Simulation summary

Q: What does GGA-PBEsol give for Co(Fe) in FeZn6 intermetallic in #225 (1-in-4 replacement)?
A: The lattice constant a is 7.335 Å, the mean distance from the doped site to its 12 nearest neighbours is 2.594 Å and the change in volume per atom is 0.095 %.

Q: What does GGA-PBEsol give for a neutral Hf-on-Au antisite in HfPdAu2 in Pmmn (32-atom cell)?
A: The density of states within about 0.4 eV of the Fermi level is 0.453 states/eV per atom.

Q: What does r²SCAN give for CsRbCuAuCl6 in #119 (remark: doubtful: two programs disagree under PBEsol)?
A: The reflectance at 589 nm is 11.66 % and the extinction coefficient at 589 nm is 0.738.

Task: estimate the r²SCAN result for the (001) face of Pd3Cu2 intermetallic in #123 (9.0 Å thick film).
Answer: computed band gap 0.0 eV

Task: estimate the MACE-MPA-0 (machine-learned potential) result for Co3PtNi3 intermetallic in #176.
Answer: shear modulus (Hill average) 92.46 GPa, Young's modulus (Hill average) 243.0 GPa, elastic constant C11 361.3 GPa, elastic constant C12 164.1 GPa, elastic constant C13 133.7 GPa and elastic constant C33 376.3 GPa

Q: What does EAM (force field) give for Co6NiCu3 intermetallic in #156?
A: The elastic constant C44 is 54.61 GPa and the Poisson's ratio (Hill average) is 0.319.

Task: estimate the r²SCAN result for neutral V(Ge) (4-fold site) in lanthanum iridium germanide LaIr2Ge2 in #129 (30-atom host supercell).
Answer: density of states within about 0.4 eV of the Fermi level 0.520 states/eV per atom

Task: estimate the r2SCAN+SOC result for the (110) face of VWMoRu intermetallic in #216 (6.5 Å thick film).
Answer: work function 4.8 eV

Task: estimate the r2SCAN+D4+SOC result for CaLa2AgAu5 in Amm2.
Answer: density of states within about 0.4 eV of the Fermi level 0.584 states/eV per atom

Q: What does HSE give for K substituting for La (next to 1 Bi, 3 Sb and 2 Te) in La6BiSb3Te2 in P-1 (1 in 18)?
A: The substitution energy is 1.8 eV.

Task: estimate the vdW-DF-cx result for Ru2Co3Cu5 intermetallic in #187.
Answer: density of states within about 0.4 eV of the Fermi level 0.846 states/eV per atom, spin polarisation near the Fermi level -11.27 % and largest spin moment on one atom 1.181 μB

Task: estimate the r²SCAN result for Ti2Ir2NiCuAl2 in #115.
Answer: lattice constant a 4.262 Å and lattice constant c 6.036 Å

Task: estimate the DFT-LDA result for chromium diarsenide(010) surface in #36 (22.7 Å thick film) (remark: doubtful: it includes the strain energy of another functional's geometry).
Answer: surface energy 1.3 J/m2

Task: estimate the DFT-LDA result for Cu substituting for Zn in HfZnAl2 in P4/mmm (1 in 8).
Answer: density of states within about 0.4 eV of the Fermi level 0.270 states/eV per atom

Q: What does HSE give for Cu2InSe2S in #9 (remark: doubtful: it includes the strain energy of another functional's geometry)?
A: The formation energy is -0.4 eV/atom.

Task: estimate the GGA-PBEsol result for the (110) face of Fe3CoPt4 intermetallic in #123 (7.6 Å thick film).
Answer: surface energy 2.6 J/m2

Q: What does rVV10 give for Y(Ta) (site 1 of 2) in tantalum tungsten molybdenum sulfide Ta2WMoS8 in #156 (1-in-6 replacement)?
A: The density of states within about 0.4 eV of the Fermi level is 0.301 states/eV per atom.

Q: What does r²SCAN give for the (110) face of TiCrMnAl intermetallic in #216 (4.2 Å thick film) (remark: doubtful)?
A: The mean distance to the nearest neighbour is 2.589 Å, the distance between the film's outermost nuclei is 2.336 Å and the shortest distance between two atoms is 2.583 Å.

Q: What does MS1 give for the (101) surface of Rh3Si in I4/mcm (8.6 Å film)?
A: The density of states within about 0.2 eV of the Fermi level is 0.803 states/eV per atom.

Task: estimate the r2SCAN+rVV10 result for Y2SSeH2(11-20) surface in #164 (3.8 Å thick film).
Answer: electron affinity 4.2 eV

Task: estimate the HSE result for the hafnium tantalum carbide Hf3Ta4C7 in #8.
Answer: density of states within about 0.4 eV of the Fermi level 0.209 states/eV per atom

Task: estimate the r²SCAN result for the magnesium scandium ruthenium carbide MgSc2RuC in #123.
Answer: lattice constant a 4.620 Å and lattice constant c 3.914 Å

Task: estimate the HSE06+D3 result for a 2D slab of TeAsI in #11 (1-layer slab).
Answer: cleavage energy 0.2 J/m2

Q: What does EAM (force field) give for PdCu5Ag3 intermetallic in #44?
A: The volume is 14 Å³/atom.